According to DFT (PBE), CeIr3 (space group R-3m) has a calculated band gap E_g of 0.00 eV. Measurements on it find a band gap of 0 eV (a metal, no gap).

According to DFT (r2SCAN), N5ScTa4 (space group R-3m) has a calculated band gap E_g of 0.00 eV.